{"compound": "tetragonal CrO", "space_group": "P4_2/mmc, No. 131", "system": "-2.4% equibiaxial strain in (001)", "method": "GGA-PBEsol", "magnetization M [μ_B/atom]": 0.00}
{"compound": "trigonal NiCo2Si2", "space_group": "P3m1, No. 156", "method": "r²SCAN", "magnetization M [μ_B/atom]": 0.31}
{"compound": "monoclinic CuNa2F4", "space_group": "P2_1/c, No. 14", "system": "+2.4% (010) biaxial strain, out-of-plane dimension fixed", "method": "GGA-PBEsol", "magnetization M [μ_B/atom]": 0.14}
{"compound": "monoclinic V3BaO8", "space_group": "C2/m, No. 12", "system": "at the lattice parameters of CaV3O8", "method": "HSE", "magnetization M [μ_B/atom]": 0.08}